an O vacancy in the near-interface region of SiO2 on polar-face GaN (6.1 Å into the amorphous SiO2 from interface 1, the Ga face, (0001), of GaN against SiO2, total charge +1, reaction: Si-H-Si → Si-Si + H on a nearby anion) was studied in r2SCAN + harmonic transition-state theory (remark: one path at one site in one model; more than one step, with one saddle converged; only H's modes are counted; no tunnelling; not checked against measurements), where its deuterium kinetic isotope effect (kH/kD) on the forward rate constant at 125 °C equals 1.7 and its deuterium kinetic isotope effect (kH/kD) on the forward rate constant at 400 °C equals 1.5.
A defect pair of fluorine at an interstitial site and a magnesium-on-indium substitution in cubic In2O3 (charge -1, spin 1/2, on the In site with 6 O at a mean 2.18 Å, about C1 symmetry, nucleus: F with 2 In at 2.13 to 2.16 Å and 1 O at 2.33 Å, part of the defect, 2.33 Å from the atom with the most spin) was studied in HSE06 hybrid DFT (remark: a lower, rearranged state exists; in a test radical the isotropic part was over 25% off the all-electron value), where its smallest-magnitude principal value of the ¹⁹F hyperfine tensor equals 7.31 MHz, its ¹⁹F principal hyperfine coupling constant (intermediate in magnitude) equals 7.83 MHz, its largest-magnitude principal value of the ¹⁹F hyperfine tensor equals 314 MHz and its core contribution to the ¹⁹F Fermi-contact hyperfine coupling equals -69.1 MHz.
Within HSE06-D3(BJ)//r2SCAN+rVV10, the reaction Ge-H* + BCl3 → Ge-Cl* + BHCl2 (ligand's swap with surface hydrogen) on 2×1-reconstructed Ge(100) with each dimer atom terminated by one H (1.28 nm² cell) (remark: not checked against measurements) is found to have an activation energy from the adsorbed state of 0.44 eV, a TS energy vs. separated reactants of 0.01 eV, an activation energy of the reverse reaction starting from the adsorbed products of 0.52 eV and a maximum uphill energy along the full pathway through desorption, from any state to any later one of 0.44 eV.
Within r2SCAN+rVV10//rev-vdW-DF2, the decomposition of surface-bound CH2 to surface-bound CH and hydrogen adatom on Rh(100) (remark: the same calculation in rev-vdW-DF2 missed its lab check) is found to have a transition-state energy relative to the adsorbed reactant of 0.02 eV.
Within PBEsol on rescaled r2SCAN geometries, a freestanding 3.02-nm-thick (0001)-oriented thin film of MoP (space group P-6m2, no. 187) (19 atomic layers, both faces Mo-terminated, with 5.5 F atoms/nm² adsorbed in an ordered layer on the top face) (remark: not checked against measurements) is found to have an energy of adsorption per fluorine atom from 1/2 F2, negative when bound, neglecting zero-point vibrations of -4.08 eV.
Within LAK on r2SCAN geometries, an O atom (bonded to 1 In and 3 Ga; to 1 In and 2 Ga without the defect; 2.63 Å from the defect) at interstitial H (charge -1; as H on metal; nearest metals Ga at 1.7 Å, Ga at 2.0 Å, In at 3.1 Å, In at 3.1 Å and In at 3.3 Å) in amorphous indium-gallium oxide (1:1 In:Ga) (remark: such values missed their lab check; a learned potential made the glass; usually not the lowest form at this charge) is found to have a ¹⁷O QCC (C_Q) of 1.94 MHz.
Within r2SCAN meta-GGA, a defect pair of a zirconium-on-hafnium substitution and a magnesium-on-hafnium substitution in m-HfO2 (charge 0, atom: O with 1 O at 1.50 Å, 1 Hf at 2.19 Å, 1 Zr at 2.22 Å and 1 Mg at 2.27 Å, 2.2 Å from the defect) is found to have a ground-state q_Bader(O) of -0.77 e and a change in O Bader charge relative to the perfect crystal of 0.52 e.
antipolar orthorhombic HfO2 (Pbca) with 3.12% N substitution on the anion sublattice and 1.56% compensating vacancies on the O sublattice (clamped to the polar phase's (111) plane at +2% biaxial strain, in its own lowest orientation, Hf32O61N2 cell) was studied in r2SCAN+rVV10, where its effective coordination number (ECN) of Hf equals 6.7, its average bond length lav of Hf equals 2.147 Å, its effective coordination number (ECN) of O equals 3.4, its average bond length lav of O equals 2.147 Å, its effective coordination number (ECN) of N equals 3.8 and its average bond length lav of N equals 2.124 Å.